Simulation summary

Crystal & Space group & Theory & Remark & Result \\
\hline
Cu1 Mn1 P1 & P-62m, No. 189 & MACE-MPA-0 (machine-learned potential) & doubtful: it relaxed to a cell whose proportions differ from the given one's by over 8%; without LO-TO splitting & top optical phonon 321 cm-1 \\
Al2 Ba1 Bi2 O12 Pb3 & I4mm, No. 107 & r2SCAN+rVV10 & doubtful & density of states within about 0.4 eV of the Fermi level 0.053 states/eV per atom \\